a shorted capacitor of tetragonal (P4mm) BaTiO3 (001) between Pt(001) electrodes, 17 cation planes thick, ending in TiO2, fcc Pt strained to fit the film, abrupt single-domain model, with Sn in place of all the outermost cations at its top interface, polarized toward the top interface, reached by spontaneous reversal from the opposite polarity, at the interface that the polarization points toward / r2SCAN+rVV10 (remark: not checked against measurements) / 2D density of Sn(film)···Pt(electrode) close contacts: 25.4 per nm² / shortest Sn(film)–Pt(electrode) distance: 2.94 Å / average Sn–Pt contact length (Sn in the film, Pt in the electrode): 2.94 Å